Computed values

With DFT-HSE06, we obtain for monoclinic WO3 in P2_1/c, no. 14 (uniaxial [100] strain of -1%) a calculated band-gap energy of 2.8 eV. Measurements on unstrained WO3 (P21/c) find a band gap of 2.75 eV (crystalline).